DFT results

With PBEsol, we obtain for the band of the Si-O stretch of OH bonded to Si (mixed with the motion of the slab's own bonds; the higher in wavenumber of 2 such; one mode per cell) at the reacting site after the step O-H* + SiMe3(NMe2) → O-SiMe3* + HNMe2 on α-quartz SiO$_{2}$(0001) slab with geminal silanols at 9.7 per nm² (in-plane cell area of 1.4 nm²) (remark: not checked against measurements; the product may have lower forms; rough, from few k-points) a total in-plane IR intensity per cell (both components added) of 57 km/mol.
Calculations on the band of the rock of CH3 bonded to N (the lower in wavenumber of 2 such; one mode per cell) at the reacting site after the step NMe2* → MeN=CH2* + H* (earlier: NMe2 is adsorbed alone) on uncovered (0001) face of ruthenium (in-plane cell area of 1.0 nm²) with r2SCAN+rVV10 (remark: not checked against measurements; the product may have lower forms) yield a surface-normal component of the infrared intensity per cell of 0.0 km/mol.
With r2SCAN+rVV10, we obtain for the band of the Si-H stretch of SiH bonded to three Si (5 modes per cell) at the reacting site before the step Si-H* + Hf(MeCp)2Me(OMe) → Si-Hf(MeCp)2(OMe)* + CH4 on H-saturated Si(100)-2×1 (two H per dimer, one on each Si) (in-plane cell area of 1.2 nm²) (remark: not checked against measurements) a surface-normal component of the infrared intensity per cell of 89 km/mol.
With rev-vdW-DF2, we obtain for the band of the antisymmetric deformation of CH3 bonded to N (mixed with the umbrella of CH3 bonded to N; 12 modes per cell) at the reacting site after the step O-H* + Hf(NMe2)4 → O-Hf(NMe2)3* + HNMe2 on β-Si3N4(0001) with 6.0 OH and 6.0 NH per nm² (1.5 nm² cell) (remark: not checked against measurements; the product may have lower forms) a surface-normal component of the infrared intensity per cell of 29 km/mol.